r²SCAN+rVV10 gives substitutional manganese on the tin site (next to 3 Ge and 1 Sn) in monoclinic Sn2Ge3 (Cm, #8) (on 1 of 12 sublattice sites) an average DOS within approximately ±0.4 eV of the Fermi level of 0.177 states/eV per atom, a DOS spin polarization near EF of 28.75 %, a total spin moment ms of the cell of 3.824 μB and a largest single-site spin moment (m_max) of 3.986 μB.
HSE06 predicts that tetragonal K2CaMgAs2 (P-4m2, #115) has a computed widest DOS gap near the Fermi level EF of 1.881 eV and a computed HOMO-LUMO gap of 1.881 eV.
PBEsol+DMFT gives a neutral cobalt antisite on the zinc site in cubic Y2CoZn (Fm-3m, #225) (32-atom simulation cell) a highest long-lived on-site d-electron moment in the paramagnetic (PM) phase of 0.578 μB and a maximum instantaneous local moment of a d shell of 1.541 μB.
PET-OMat-S (machine-learned potential) gives substitutional arsenic on the tellurium site (site 4 of 4) in trigonal HfSnS2Te2 (P3m1, #156) (on 1 of 12 sublattice sites) (remark: doubtful: it includes the strain energy of another functional's geometry) an energy of substitution of 0.74 eV.
rev-vdW-DF2 gives VWIrRh5 (Amm2) an average DOS within approximately ±0.4 eV of the Fermi level of 0.671 states/eV per atom.
SevenNet-0 (machine-learned potential) predicts that monoclinic La2Cd3Ga2 (C2/m, #12) has a Debye temperature ΘD from the average sound velocity of 154.6 K.
PBEsol gives rhombohedral Zn6InGa8(0001) (R-3, #148) (9.4 Å thick film) a computed energy band gap of 0.00 eV.
HSE06 gives a neutral O vacancy (next to 2 Bi and 2 Sc) in LaSc2BiO6 (Pmm2) (30-atom cell) a computed widest DOS gap near the Fermi level EF of 3.026 eV and a computed HOMO-LUMO gap of 3.026 eV.
HSE06+D3 predicts that an atomically thin sheet of orthorhombic SiAs2 (2L) has a cleavage energy Ecl of 0.25 J/m2.
r2SCAN predicts that tetragonal Hf2Ni2AlSb(100) (I-42d, #122) (10.5 Å thick film) has an ionisation energy of 4.08 eV.
r2SCAN gives monoclinic SrCa2Cu9 (C2/m, #12) an average DOS within approximately ±0.4 eV of the Fermi level of 0.415 states/eV per atom.
PET-MAD-S 1.6 (machine-learned potential) predicts that the (001) surface of MgPd2As (Pnma) (14.0 Å film) has a surface energy per unit area of 1.02 J/m2.